Within DFT-LDA, monoclinic cobalt monogermanide(010) surface (9.3 Å thick layer) is found to have an E_vac − EF of 4.95 eV.